{"compound": "Li2MnSiO4", "space_group": "Pmn21", "method": "r²SCAN+U and HSE06", "elastic constant C44 [GPa]": 37.1, "elastic constant C55 [GPa]": 50.7, "elastic constant C66 [GPa]": 50.1}
{"compound": "wurtzite-stannite Cu2HgSiSe4", "method": "DFT-r2SCAN", "elastic constant C44 [GPa]": 21.0, "elastic constant C55 [GPa]": 22.7, "elastic constant C66 [GPa]": 24.1}
{"compound": "Ca3Lu4O9", "space_group": "R3", "method": "DFT-r2SCAN", "elastic constant C11 [GPa]": 229, "elastic constant C12 [GPa]": 106, "elastic constant C13 [GPa]": 66.7, "elastic constant C33 [GPa]": 267, "elastic constant C44 [GPa]": 35.5, "elastic constant C14 [GPa]": 4.2}
{"compound": "Gd11Y5O24", "space_group": "C2", "method": "r²SCAN and HSE06", "elastic constant C44 [GPa]": 69.1, "elastic constant C55 [GPa]": 50.7, "elastic constant C66 [GPa]": 67.7, "elastic constant C15 [GPa]": 0.0, "elastic constant C25 [GPa]": 0.0, "elastic constant C35 [GPa]": 0.0}
{"compound": "BaCu2ZrS4", "space_group": "I222", "method": "DFT-r2SCAN", "elastic constant C11 [GPa]": 83.9, "elastic constant C12 [GPa]": 25.3, "elastic constant C13 [GPa]": 22.4, "elastic constant C22 [GPa]": 44.4, "elastic constant C23 [GPa]": 17.6, "elastic constant C33 [GPa]": 58.4}
{"compound": "C8H8Br2CoN4", "space_group": "I4122", "method": "r²SCAN+rVV10 and HSE06", "elastic constant C11 [GPa]": 29.2, "elastic constant C12 [GPa]": 9.7, "elastic constant C13 [GPa]": 21.8, "elastic constant C33 [GPa]": 56.5, "elastic constant C44 [GPa]": 13.1, "elastic constant C66 [GPa]": 8.2}
{"compound": "Sc2AlMoO6", "space_group": "R3", "method": "r²SCAN+U and HSE06", "elastic constant C11 [GPa]": 347, "elastic constant C12 [GPa]": 172, "elastic constant C13 [GPa]": 141, "elastic constant C33 [GPa]": 269, "elastic constant C44 [GPa]": 103, "elastic constant C14 [GPa]": -2.6}
{"compound": "Zn3In2Te6", "space_group": "R3", "method": "r²SCAN+rVV10 and r²SCAN", "elastic constant C15 [GPa]": -0.5}
{"compound": "AgZnAsS3", "space_group": "Cc", "method": "DFT-r2SCAN", "elastic constant C44 [GPa]": 19.1, "elastic constant C55 [GPa]": 18.5, "elastic constant C66 [GPa]": 29.4, "elastic constant C15 [GPa]": 2.6, "elastic constant C25 [GPa]": -7.1, "elastic constant C35 [GPa]": -8.3}
{"compound": "Cu2MgSiSeS3", "space_group": "Cm", "method": "DFT-r2SCAN", "elastic constant C44 [GPa]": 42.4, "elastic constant C55 [GPa]": 41.1, "elastic constant C66 [GPa]": 19.5, "elastic constant C15 [GPa]": -0.4, "elastic constant C25 [GPa]": -0.5, "elastic constant C35 [GPa]": 0.0}
{"compound": "LaMo3(BO3)4", "space_group": "R32", "method": "r²SCAN+U and HSE06", "elastic constant C11 [GPa]": 301, "elastic constant C12 [GPa]": 157, "elastic constant C13 [GPa]": 128, "elastic constant C33 [GPa]": 167, "elastic constant C44 [GPa]": 48.7, "elastic constant C14 [GPa]": 42.2}
{"compound": "bismuth metasilicate", "space_group": "Cmc21", "method": "DFT-r2SCAN", "elastic constant C11 [GPa]": 128, "elastic constant C12 [GPa]": 63.3, "elastic constant C13 [GPa]": 24.7, "elastic constant C22 [GPa]": 149, "elastic constant C23 [GPa]": 27.5, "elastic constant C33 [GPa]": 167}
{"compound": "AlZrSbO6", "space_group": "P42nm", "method": "DFT-r2SCAN", "elastic constant C11 [GPa]": 289, "elastic constant C12 [GPa]": 178, "elastic constant C13 [GPa]": 144, "elastic constant C33 [GPa]": 458, "elastic constant C44 [GPa]": 112, "elastic constant C66 [GPa]": 208}
{"compound": "Tl3AsS3", "space_group": "R3m", "method": "r²SCAN+rVV10 and r²SCAN", "elastic constant C11 [GPa]": 40.8, "elastic constant C12 [GPa]": 17.0, "elastic constant C13 [GPa]": 20.1, "elastic constant C33 [GPa]": 36.9, "elastic constant C44 [GPa]": 8.5, "elastic constant C14 [GPa]": -0.4}
{"compound": "Gd3AlO6", "space_group": "Cmc21", "method": "r²SCAN and HSE06", "elastic constant C11 [GPa]": 250, "elastic constant C12 [GPa]": 82.7, "elastic constant C13 [GPa]": 97.0, "elastic constant C22 [GPa]": 238, "elastic constant C23 [GPa]": 97.8, "elastic constant C33 [GPa]": 292}
{"compound": "BaAg2SiTe2Se2", "space_group": "C2", "method": "r²SCAN+rVV10 and r²SCAN", "elastic constant C11 [GPa]": 63.6, "elastic constant C12 [GPa]": 20.1, "elastic constant C13 [GPa]": 24.7, "elastic constant C22 [GPa]": 44.2, "elastic constant C23 [GPa]": 25.7, "elastic constant C33 [GPa]": 72.5}